DFT results

## non-crystalline InGaZnO$_4$ formed by cooling at 270 kelvin per picosecond, O atom (bonded to 2 Ga and 2 Zn; 2.99 Å from the defect) at interstitial H (charge -1; as a hydroxyl; nearest metals Ga at 2.2 Å, Ga at 2.3 Å, Ga at 2.6 Å, Zn at 2.7 Å and Ga at 2.8 Å)
HSE06 on r²SCAN geometries results
remark: such values missed their lab check; a learned potential made the glass; metals trap two of the electrons, and in HSE06 such forms are almost never as stable as charge +1; includes a lasting rearrangement of the glass
¹⁷O QCC (C_Q): -3.63 MHz

## a-InGaZnO (In:Ga:Zn = 2:1:1), O atom (bonded to 1 In, 1 Ga and 1 Zn; 3.76 Å from the defect) at interstitial H (charge -1; as a hydroxyl; nearest metals Ga at 2.4 Å, Zn at 2.5 Å, In at 2.6 Å, Zn at 2.7 Å and Ga at 3.1 Å)
r²SCAN results
remark: such values missed their lab check; a learned potential made the glass; metals trap two of the electrons, and in HSE06 such forms are almost never as stable as charge +1; includes a lasting rearrangement of the glass
¹⁷O QCC (C_Q): 4.68 MHz
EFG asymmetry parameter η: 0.49